Calculated properties

Task: estimate the r2SCAN meta-GGA result for the (112̄0) face of trigonal AsIn₂N in P3m1 (t_film = 7.7 Å).
Answer: surface energy 0.28 J/m2

Q: What does DFT (PBEsol) give for the (110) face of tetragonal CHfN₂Ti₂ in I4/mmm (t_film = 6.6 Å)?
A: The surface energy is 1.43 J/m2.

Task: estimate the MACE-MPA-0 (machine-learned potential) result for the (112̄0) face of rhombohedral AlAsGaN in R3m (t_film = 5.4 Å).
Answer: surface energy 0.50 J/m2

In the lab, Al2O3 (phase not stated) shows a mean surface energy of 0.905 J/m² (face).
Q: What does SevenNet-0 (machine-learned potential) give for the (110) face of theta-Al₂O₃ (t_film = 11.4 Å)?
A: The surface energy is 1.80 J/m2.

Q: What does PBEsol+D3 give for the (100) surface of Cd5S4Se in Imm2 (8.3 Å film) (remark: doubtful: it includes the strain energy of another functional's geometry)?
A: The surface energy is 0.63 J/m2.

Q: What does DFT (PBEsol) give for the (110) face of monoclinic magnesium vanadium oxide MgV₂O₆ in C2/m (t_film = 6.5 Å)?
A: The surface energy is 0.48 J/m2.

Q: What does DFT (PBE) give for the (112̄0) face of rhombohedral Ga₂GeTe in R3m (t_film = 4.2 Å) (remark: doubtful: it includes the strain energy of another functional's geometry)?
A: The surface energy is 0.34 J/m2.

Task: estimate the revPBE result for the (101̄0) face of Na3As-type Na₃Sb (t_film = 9.2 Å) (remark: doubtful: it includes the strain energy of another functional's geometry).
Answer: surface energy 0.59 J/m2

Q: What does PW91 give for the (11-20) surface of hexagonal LiO in P63/mmc (4.7 Å film) (remark: doubtful: it includes the strain energy of another functional's geometry)?
A: The surface energy is 1.03 J/m2.

Experimentally, the (110) surface of InP (F-43m) has a surface energy of 0.86 J/m² ((110) face, fracture surface energy).
Q: What does SCAN give for the (110) face of indium phosphide InP (t_film = 10.5 Å) (remark: doubtful: it includes the strain energy of another functional's geometry)?
A: The surface energy is 0.73 J/m2.

Task: estimate the DFT-LDA result for the (11-20) surface of CdZnSSe in P3m1 (6.0 Å film) (remark: doubtful: it includes the strain energy of another functional's geometry).
Answer: surface energy 0.49 J/m2

Task: estimate the vdW-DF-cx result for the (110) face of delta′-NTi₂ (t_film = 7.3 Å) (remark: doubtful: it includes the strain energy of another functional's geometry).
Answer: surface energy 3.10 J/m2

Task: estimate the DFT (PBEsol) result for the (100) face of monoclinic tantalum vanadium carbide Ta₅VC₆ in C2/m (t_film = 6.6 Å) (remark: doubtful: it includes the strain energy of another functional's geometry).
Answer: surface energy 1.62 J/m2

Task: estimate the DFT (PBEsol) result for the (001) face of C49 Si₂Ti (t_film = 7.1 Å).
Answer: surface energy 1.88 J/m2

Q: What does PET-OMat-S (machine-learned potential) give for the (101̄0) face of hexagonal indium vanadium carbide InVC₂ in P6₃mc (t_film = 8.9 Å)?
A: The surface energy is 1.40 J/m2.

Q: What does RPBE+D3 give for the (110) face of zinc-blende AlP in F4̄3m (t_film = 5.8 Å)?
A: The surface energy is 1.12 J/m2.